Formula  Space group  Functional  Debye temperature from elastic constants [K]  experimental value
tetragonal Si₃Ge₂Sn  No. 119  vdW-DF3-opt2  386.8  -
Au2SnSb  R-3m  HSE12s  143.1  -
trigonal HgMg₃Se₃Te  No. 156  DFT-PBEsol  185.5  -
tetragonal MgNbGa₂  No. 123  DFT-r2SCAN  403.2  -
monoclinic Ag₂Ga₂S₃Te  No. 5  MACE-MPA-0 (machine-learned potential)  208.6  -
La2ZnO4  I4/mmm  DFT-PBEsol  399.9  -
orthorhombic TaNb₂  No. 65  DFT-PBEsol  259.9  -
orthorhombic YLaSi₂  No. 26  DFT-PBEsol  375.7  -
tetragonal Ba₂GaO₃Cl  No. 129  DFT-PBEsol  322.1  -
Sr4MgTe5  R-3m  DFT-PBEsol  210.8  -
InGa4As2Sb3  R3m  DFT-PBEsol  259.8  -
orthorhombic ZnP₂  No. 33  SevenNet-0 (machine-learned potential)  247.0  ZnP2 (α, P41212): Debye temperature = 465 K
tetragonal Mg₅OSe₄  No. 119  DFT-PBEsol  299.4  -
hexagonal SrZnOTe  No. 186  DFT-PBEsol  256.6  -
AgLu2AsSe2  I-4m2  DFT-PBEsol  108.8  -
trigonal CsRb₂I₃  No. 164  DFT (LDA)  111.6  -
tetragonal W₂IrCo  No. 123  DFT-HSE06  437.9  -
trigonal FrCu₃S₂  No. 164  DFT-PBEsol  153.9  -
monoclinic PbSnSeS  No. 12  DFT-PBEsol  239.1  -
rhombohedral Sr₃CaN₂Br₂  No. 166  DFT-PBEsol  329.8  -
rhombohedral CsCl₃  No. 166  DFT (LDA)  174.2  -
rhombohedral NaRhS₂  No. 166  HISS  392.9  -
monoclinic Ge₃SnO₈  No. 12  DFT-r2SCAN  692.4  -
tetragonal Al₄NPSbAs  No. 82  DFT-PBEsol  432.9  -
Y2RuPdZn  Imm2  DFT-PBEsol  269.5  -
monoclinic VMoSb₄  No. 8  DFT-PBEsol  342.3  -
rhombohedral Sn₃Si₄  No. 166  DFT-PBEsol  337.1  -
orthorhombic La₂Cu₂In  No. 71  DFT-r2SCAN  182.8  -
Hf2ZrPb3  Cmmm  DFT-HSE06  208.2  -
rhombohedral Sc₂SiS  No. 166  DFT-PBEsol  421.1  -
tetragonal Rb₂AlH₅  No. 123  DFT (LDA)  341.8  -
monoclinic Mg₃PBr₃  No. 6  DFT-PBEsol  179.5  -